First-principles data

formula & symmetry & case & theory & ionisation energy I at the semilocal level [eV] & electron affinity (semilocal DFT) [eV] \\
\hline
PbBiReO7 & R-3 & (0001) slab & r²SCAN+rVV10 & 8.69 & 6.84 \\
sulvanite-type Cu3TaTe4 & - & (110) slab & r²SCAN+rVV10 & 4.55 & 3.35 \\
chalcopyrite CuAlSe2 & - & (110) slab & r²SCAN+rVV10 & 5.34 & 3.82 \\
NbICl & F-43m & (100) slab & r²SCAN+rVV10 & 4.38 & 2.80 \\
CdSb2O6 & P-31m & (10-11) slab & r²SCAN+rVV10 & 8.18 & 6.08 \\
TiCl2F2 & I4/mmm & (001) slab & r²SCAN+rVV10 & 8.41 & 6.89 \\
HgGa2S4 & I-42m & (001) surface & r²SCAN+rVV10 & 5.76 & 3.83 \\
Na2CdBr2F2 & I4/mmm & (112) slab & r²SCAN+rVV10 & 7.14 & 3.49 \\
CdI2-type GeI2 & P-3m1 & (0001) slab & r²SCAN+rVV10 & 5.67 & 3.56 \\
UO2(O2) & I4/mmm & (001) slab & r²SCAN+rVV10 & 8.24 & 7.46 \\
Sn2OS & P4/nmm & (001) slab & r²SCAN+rVV10 & 4.60 & 3.28 \\
LaOI & P4/nmm & (100) slab, atoms: as cut & r²SCAN+rVV10 & 4.92 & 1.32 \\
ZnInIO6 & P321 & (10-10) slab & r²SCAN+rVV10 & 8.46 & 6.39 \\
CsCdBr3 & P63/mmc & (10-10) slab & r²SCAN+rVV10 & 6.03 & 2.46 \\
ThTeF2 & Pmmn & (011) slab & r²SCAN+rVV10 & 5.05 & 3.39 \\
Tl2Cu3AlSe4 & P42/mcm & (001) slab & r²SCAN+rVV10 & 3.51 & 2.72 \\